With LDA, we obtain for a Te-for-I substitution in La2GeI2 (R-3m) (7.14% Te) a calculated gap between filled and empty levels of 0.000 eV.

Calculations on a neutral Ag monovacancy (site 1 of 2) in Ag2CdSnS4 (Pm) (32-atom cell) with PBEsol yield a calculated gap between filled and empty levels of 0.000 eV.